an N vacancy with added Cl near the interface of Si3N4 on the polar faces of Al0.25Ga0.75N, 1.2 Å into the amorphous Si3N4 from interface 1, the metal face, (0001), of Al0.25Ga0.75N against Si3N4 by HISS (remark: one site in one model; a metastable level in HSE06; includes a wider rearrangement of the stack; the same calculation in HSE06 missed its lab check) -> transition level above valence band of Al0.25Ga0.75N (+1/0) 3.23 eV
N vacancy with added H near the Al2O3/Al0.25Ga0.75N(0001) interface, interface 1 (Al2O3 on Ga-polar Al0.25Ga0.75N(0001)), 1.5 Å into the Al0.25Ga0.75N by HSE06 (remark: one site in one model; a metastable level; the passivant doesn't stay bonded at the defect; includes a wider rearrangement of the stack; its depth differs with its charge; this method missed its lab check) -> transition level above valence band of Al0.25Ga0.75N (+4/+3) 2.83 eV, transition level above valence band of Al0.25Ga0.75N (+3/+2) 1.41 eV, transition level above valence band of Al0.25Ga0.75N (+2/+1) 3.30 eV